{"compound": "complex of Cr_W and a nearby H adatom in unsupported monolayer 2H-WS2", "method": "r²SCAN+rVV10", "remark": "not checked against measurements", "formation energy when neutral (from bcc Cr, H2 gas and bcc W) [eV]": 1.71}
{"compound": "hexagonal niobium nitride", "space_group": "P-6m2, hexagonal", "system": "interstitial Co diffusion", "method": "optB86b-vdW on r²SCAN geometries", "remark": "not checked against measurements", "Em (3D) [eV]": 3.62, "dissolution energy of Co at the rate-limiting saddle point (reference: bulk cobalt) [eV]": 9.37}